The etch step (*O)SiF3 + HCl(g) → *OH + SiClF3(g) (HCl breaking the last Si-O back bond; once the site has reacted with 2 HF) on (10-10) face of α-quartz SiO2 carrying 7.6 vicinal silanol groups per nm² (1.31 nm² surface cell) was studied in transition-state theory on rev-vdW-DF2//r2SCAN+rVV10 (remark: r2SCAN+rVV10 missed its lab check on barriers; a higher saddle may lie on the way), where its log₁₀[r(1 Torr, 25 °C)/s⁻¹] for reaction from the gas phase (r per free site) equals -16.4, its log₁₀[r(1 Torr, 250 °C)/s⁻¹] for reaction from the gas phase (r per free site) equals -8.6, its log₁₀[r(1 Torr, 600 °C)/s⁻¹] for reaction from the gas phase (r per free site) equals -4.4, its log10 of the forward rate constant (s⁻¹) at 25 °C, starting from the adsorbed reactant equals -12.1, its log10 of the forward rate constant (s⁻¹) at 250 °C, starting from the adsorbed reactant equals -1.9 and its log10 of the forward rate constant (s⁻¹) at 600 °C, starting from the adsorbed reactant equals 3.6.